First-principles data

Task: estimate the r2SCAN meta-GGA result for monoclinic Li4AlTiSi2O8(PO4) [Cc].
Answer: magnetization M 0.00 Bohr magnetons per atom